Calculated properties

| compound | space group | method | remark | heat of formation [eV/atom] |
|---|---|---|---|---|
| AlCd2PO2 | Cmc2_1 | r2SCAN | - | -1.30 |
| Nb5Cr | Cmmm | LDA | doubtful: it includes the strain energy of another functional's geometry | 0.08 |
| Sr3CaSb4N4 | Cm | PET-OMAD-S (machine-learned potential) | - | -0.58 |
| MoB3 (molybdenum triboride) | R-3m | RPA@r2SCAN | - | -0.30 |
| Cu2NaRbSe2 | P-3m1 | r2SCAN | - | -0.77 |
| Ga2CaSiPN3 | Cm | SevenNet-0 (machine-learned potential) | - | -0.60 |
| In3ZnRh4V4 | I4mm | optPBE-vdW | - | -0.26 |
| Al3GaSb3As | Pm | TPSS | doubtful: it includes the strain energy of another functional's geometry | -0.18 |